With RPBE//rev-vdW-DF2, we obtain for the reaction Si(CH3)2(OC(CF3)(CHC(CF3)(O)))* → hfac* + Si(CH3)2* on Ir(111) (hfac: hexafluoroacetylacetonate) (remark: not checked against measurements) an energy of reaction with all species adsorbed separately of 0.18 eV.
Calculations on the reaction Ru(tmm)(CO)2* + H2 → RuH(CO)2(tmm·H)* (and then RuC6H8O2 leaves to the gas) on AlN(0001), with NH2 on three in four of the top Al atoms and NH3 on the rest, carrying the product of Ru(tmm)(CO)3 → Ru(tmm)(CO)2* + CO (1.00 nm² of surface per supercell) with r2SCAN+rVV10 (remark: not checked against measurements; the polar slab has an unscreened field; the precursor's own reaction is doubtful) yield a reaction energy from the separated reactants to the adsorbed products, with the surface annealed of -0.58 eV, a reaction energy from the separated reactants to the separated products, with the surface annealed of 0.03 eV and a desorption energy of the gaseous by-product of 0.60 eV.
Calculations on the reaction Ni(dmap)* + H* → Ni* + Hdmap* on Al/Ni-terminated NiAl(110) (Hdmap: 1-dimethylamino-2-propanol, dmap: 1-dimethylamino-2-propoxide) with r2SCAN+rVV10//rev-vdW-DF2 (remark: this method puts whole depositions too far uphill) yield an energy of reaction with all species adsorbed separately of 1.56 eV.
With ωB97M-V//r2SCAN+rVV10, we obtain for the reaction O-H* + RuCpEt(CO)2 → O-Ru(C5H5)(CO)2* + C2H6 (RuCpEt(CO)2 = dicarbonyl(cyclopentadienyl)(ethyl)ruthenium) on a-SiO₂ (4.1 OH/nm²) (1.45 nm² of surface per supercell) (remark: not checked against measurements; one patch of a glass that a learned potential made; the slab has a lower form) a reaction energy from the separated reactants to the adsorbed products of -1.59 eV, a reaction energy including product desorption, relative to the separated reactants of -1.40 eV and a desorption energy of the gaseous by-product of 0.19 eV.
With r2SCAN+rVV10, we obtain for the etch step (*Si)3SiCl + HCl(g) → (*Si)2SiCl2 + *SiH (HCl breaking the Si-Si back bond) on H-terminated Si(111) with one H per top-layer Si atom (periodic surface cell, 1.15 nm² in area) (remark: not checked against measurements; other bonds change too) a product energy with respect to the separated reactants of 0.24 eV.
With ωB97M-V//r2SCAN+rVV10, we obtain for the reaction O-H* + HfCp(NMe2)3 → O-Hf(C5H5)(NMe2)2* + HNMe2 (HfCp(NMe2)3 = (cyclopentadienyl)tris(dimethylamido)hafnium) at a full inhibitor layer of aniline (bound by aniline + OH* → C6H6N* + H2O; 4.2 per nm²) on a-HfO₂ (6.7 OH/nm²) (1.19 nm² of surface per supercell) (remark: not checked against measurements; a spectator ligand has slipped on or left its metal; a surface atom is drawn up, over an unknown barrier; one patch of a glass that a learned potential made) a reaction energy from the separated reactants to the adsorbed products of 0.84 eV.
With optB88-vdW//rev-vdW-DF2, we obtain for transfer of one I atom from adsorbed cyclo[CH(SiI₃)CHCHCHCH] to the surface, giving cyclo[CH(SiI₂)CHCHCHCH]*, on the silicon-terminated (101̄2) facet of TaSi₂ (remark: not checked against measurements; the surface itself rearranges) an energy of reaction with all species adsorbed separately of -1.49 eV.
Calculations on the reaction Ni(cyclo[CCHCHCHCH])(CH2CHCH2)* → Ni(CH2CHCH2)* + cyclo[CCHCHCHCH]* on Ni/Si-terminated NiSi(111) with optB88-vdW//rev-vdW-DF2 (remark: this method puts whole depositions too far uphill) yield an energy of reaction with all species adsorbed separately of -0.56 eV.
Calculations on the CH₃C(C)C(CH₂)CH₂ + O → CH₃C(C)C(CH)CH₂ + OH reaction with all species adsorbed on Ru(101̄5) with optB88-vdW//rev-vdW-DF2 (remark: not checked against measurements) yield an energy of reaction with all species adsorbed separately of 0.80 eV.
Calculations on the reaction Ti(C6H6)* → Ti(cyclo[CCHCHCHCHCH])* + H* on Si-terminated C54-TiSi2(111) with RPBE//rev-vdW-DF2 (remark: this method puts whole depositions too far uphill) yield an energy of reaction with all species adsorbed separately of 0.63 eV.
Calculations on the ligand transfer O* + Hhfac → O-H* + hfac*, which hands hfac to a top Co atom (originally bonded to 5 O) on (100)-oriented CoO with a clean surface (periodic surface cell, 1.42 nm² in area) with rev-vdW-DF2//r2SCAN+rVV10 (remark: not checked against measurements; a structure isn't fully relaxed) yield a product energy with respect to the separated reactants of -1.52 eV.
Calculations on the surface step Al(CH₃)₃F* + IrF₅* → Al(CH₃)₂F* + Ir(CH₃)F₅* on the Al/Ir-terminated (110) face of IrAl with RPBE//rev-vdW-DF2 (remark: this method puts whole depositions too far uphill) yield an energy of reaction with all species adsorbed separately of 0.15 eV.
With r2SCAN+rVV10, we obtain for the reaction SiMe(NMe2)3 → SiMe(NMe2)2* + NMe2* (SiMe(NMe2)3 = tris(dimethylamino)(methyl)silane) on amorphous Al2O3 with 7.2 OH per nm² (1.11 nm² cell) (remark: not checked against measurements; one patch of a glass that a learned potential made; other bonds change too; the slab has a lower form) a reaction energy from the separated reactants to the adsorbed products of -1.32 eV.
With r2SCAN+rVV10//rev-vdW-DF2, we obtain for the H-transfer step from adsorbed CH₃CH₂CH₂CH to the Mo(110) surface, CH₃CH₂CH₂CH* → CH₃CH₂CH₂C* + H* (remark: not checked against measurements) an energy of reaction with all species adsorbed separately of -0.76 eV.
With r2SCAN+rVV10, we obtain for the reaction Ru(C6H6)(chd) → Ru(C6H6)* + chd (Ru(C6H6)(chd) = (benzene)(1,3-cyclohexadiene)ruthenium) on a-TiO₂ (4.1 OH/nm²) (1.46 nm² of surface per supercell) (remark: not checked against measurements; its electronic state is in doubt; one patch of a glass that a learned potential made; other bonds change too) a reaction energy including product desorption, relative to the separated reactants of 1.38 eV.
With r2SCAN+rVV10, we obtain for the reaction PhPO3H2 → C6H6O3P* + H* (by O-H scission; PhPO3H2 = phenylphosphonic acid) on bare Cu(111) surface (0.88 nm² of surface per supercell) (remark: not checked against measurements) a reaction energy from the separated reactants to the adsorbed products of -2.00 eV.
Calculations on CH₂NH(ads) → CH₂(ads) + NH(ads) on Al₃Ta(110) with Al termination with rev-vdW-DF2 (remark: not checked against measurements) yield an energy of reaction with all species adsorbed separately of -0.89 eV.
Calculations on the reaction Zr(NMe2)4 → Zr(NMe2)3* + NMe2* (Zr(NMe2)4 = tetrakis(dimethylamido)zirconium) at a full inhibitor layer of bis(dimethylamino)dimethylsilane (bound by SiMe2(NMe2)2 → SiC4H12N* + C2H6N*; 1.3 per nm²) on bare W(110) (1.48 nm² cell) with optB88-vdW//r2SCAN+rVV10 (remark: not checked against measurements; a product has no bond to the surface, and might desorb; includes a rearrangement of the surface; the inhibitors move aside, over an unknown barrier) yield a reaction energy from the separated reactants to the adsorbed products of -0.93 eV.
Calculations on the reaction MoCl5 → MoCl4* + Cl* at a full inhibitor layer of aniline (bound by aniline → C6H6N* + ½ H2; 3.4 per nm²), less one molecule per cell, on bare WC(0001), ending in W (0.88 nm² of surface per supercell) with optB88-vdW//r2SCAN+rVV10 (remark: not checked against measurements) yield a reaction energy from the separated reactants to the adsorbed products of -3.33 eV.
Calculations on the etch step COF2(g) → COF (on 1 O and 1 Zn) + F (on 2 Zn) (COF2 breaking its C-F bond) on adsorbate-free wurtzite-type ZnO(101̄0) (simulation box with 1.34 nm² in-plane area) with HSE06-D3(BJ)//r2SCAN+rVV10 (remark: not checked against measurements) yield an energy of reaction (infinitely separated reactants to product) of -2.24 eV.
Calculations on the reaction Si-Si + NH3 → Si-NH2 + H-Si of one molecule with one Si-Si bond in non-crystalline SiOₓ of composition x = 1.5 (Si₄₄O₆₆ cell) (on average for 3 bonds taken as representative) with PBE0-D3(BJ) on r2SCAN+rVV10 geometries (remark: the same calculation in r2SCAN+rVV10 missed its lab check on reaction energies; the glass is a bond-switching model; many such bonds gave no path) yield an overall reaction energy from the free gas molecule and guest-free glass to the product (negative if downhill) of 0.52 eV.
With r2SCAN+rVV10//rev-vdW-DF2, we obtain for the reaction MoH2(Cp)* → MoH(Cp)* + H* on Si-terminated hexagonal MoSi2(10-11) (remark: this method puts whole depositions too far uphill) an energy of reaction with all species adsorbed separately of -0.27 eV.
Calculations on the reaction Si-F + HCl → Si-Cl + HF of one molecule with one Si-F bond in FSG dielectric (SiOF) with [F] = 7 at.% (Si₃₆F₈O₆₈) (minimum encountered when sampling such bonds) with PBE0-D3(BJ) on r2SCAN+rVV10 geometries (remark: the same calculation in r2SCAN+rVV10 missed its lab check on reaction energies; the glass is a bond-switching model) yield a reaction energy ΔE (from the isolated molecule and bare glass, byproduct released as gas, negative if favorable) of 0.35 eV.
Calculations on the reaction C2H2* → 2 CH* on Si-terminated MnP-type RhSi(011) (axes b < a < c) with RPBE//rev-vdW-DF2 (remark: not checked against measurements) yield an energy of reaction with all species adsorbed separately of 1.66 eV.